Computed values

GGA-PBEsol run on tetragonal MnPt (P4/mmm) finished: net magnetic moment μ = 0.0 Bohr magnetons per atom
r²SCAN run on cubic FeNi3S4 (P-43m), biaxially strained by +3% in the (001) plane, cell otherwise fixed finished: net magnetic moment μ = 0.0 Bohr magnetons per atom
TM run on orthorhombic PuRuB4 (Cmmm), +3% axial strain in the [010] direction (remark: not the ground state) finished: net magnetic moment μ = 0.8 Bohr magnetons per atom
vdW-DF-cx run on monoclinic CrNbN2 (Cm) finished: net magnetic moment μ = 0.0 Bohr magnetons per atom
r2SCAN+rVV10 run on rhombohedral Mn6Te5S (R3), [11-20] axis strained by +1.6%, remaining dimensions unchanged finished: net magnetic moment μ = 0.0 Bohr magnetons per atom
r²SCAN run on PdCo2PtGe2 (Amm2) finished: net magnetic moment μ = 0.0 Bohr magnetons per atom
HSE run on hexagonal LiEuBi (P6_3/mmc) finished: net magnetic moment μ = 2.3 Bohr magnetons per atom
r²SCAN run on rhombohedral Co2Pt3Cu2 (R3m) finished: net magnetic moment μ = 0.6 Bohr magnetons per atom
r²SCAN run on tetragonal PrSCl (P4/nmm), strained +1.2% in shear between [110] and [001] finished: net magnetic moment μ = 0.7 Bohr magnetons per atom
GGA-PBEsol run on tetragonal Rh6CuNiAl4 (I4/mmm), biaxially strained by +2.4% in the (001) plane, cell otherwise fixed finished: net magnetic moment μ = 0.1 Bohr magnetons per atom
HSE03 run on orthorhombic MnFe5Ga6 (Immm) (remark: not the ground state) finished: net magnetic moment μ = 1.3 Bohr magnetons per atom
GGA-PBEsol run on SmAg2Zn (C2/c) finished: net magnetic moment μ = 1.5 Bohr magnetons per atom
GGA-PBEsol run on Ti3Co5Al2 (P4/mmm), +2.4% biaxial strain in the (001) plane, other dimensions held (remark: doubtful) finished: net magnetic moment μ = 0.2 Bohr magnetons per atom
DFT-LDA run on KUCuTe3 (Cmcm) finished: net magnetic moment μ = 0.3 Bohr magnetons per atom
GGA-PBEsol run on orthorhombic VPd3 (Fmmm) finished: net magnetic moment μ = 0.0 Bohr magnetons per atom
HSE run on FeCo3Pd (Imm2) finished: net magnetic moment μ = 1.8 Bohr magnetons per atom
rev-vdW-DF2 run on monoclinic VSn2Se6 (C2/m) finished: net magnetic moment μ = 0.1 Bohr magnetons per atom
PBEsol+SOC run on tetragonal Lu3Co2Zn (P4/mmm) finished: net magnetic moment μ = 0.1 Bohr magnetons per atom
HSE12 run on monoclinic WCo4Rh4 (Cm), (100) plane strained biaxially by -1% finished: net magnetic moment μ = 1.0 Bohr magnetons per atom
MS-PBEl run on tetragonal Nb3Fe2Cu (P4/mmm) finished: net magnetic moment μ = 0.4 Bohr magnetons per atom
TASK run on trigonal LiCrTe2 (P-3m1) finished: net magnetic moment μ = 0.8 Bohr magnetons per atom
r²SCAN run on orthorhombic ZrMnPt2 (Pmmm), biaxially strained by +1% in the (001) plane, cell otherwise fixed (remark: not the ground state) finished: net magnetic moment μ = 0.0 Bohr magnetons per atom
r²SCAN run on monoclinic Na2ScTiO4 (P2/m), (001) plane strained biaxially by +0.8% finished: net magnetic moment μ = 0.1 Bohr magnetons per atom
r²SCAN run on CoPd7Pt (Imm2), spins ferromagnetic finished: net magnetic moment μ = 0.5 Bohr magnetons per atom
r²SCAN run on orthorhombic Cr2OSBr2 (Pmmn), at 1 gigapascals finished: net magnetic moment μ = 1.0 Bohr magnetons per atom
AM05 run on hexagonal Co6BGa2 (P-62m), ferromagnetic (0001) sheets with alternating magnetization finished: net magnetic moment μ = 0.0 Bohr magnetons per atom
PBEsol+SOC run on rhombohedral GdAgS2 (R-3m) finished: net magnetic moment μ = 1.7 Bohr magnetons per atom
PBEsol+U run on tetragonal Ba2Fe2O5 (P4/mmm), 90° spiral magnetic order finished: net magnetic moment μ = 0.0 Bohr magnetons per atom
PBEsol+U+SOC run on tetragonal PrAg2Ga2 (I4/mmm) finished: net magnetic moment μ = 0.4 Bohr magnetons per atom
WC run on MoAu5 (Cmmm) (remark: not the ground state) finished: net magnetic moment μ = 0.4 Bohr magnetons per atom
r²SCAN run on tetragonal CeSF (P4/nmm) finished: net magnetic moment μ = 0.3 Bohr magnetons per atom
SOGGA11 run on Mg2MnN3 (P-1) finished: net magnetic moment μ = 0.0 Bohr magnetons per atom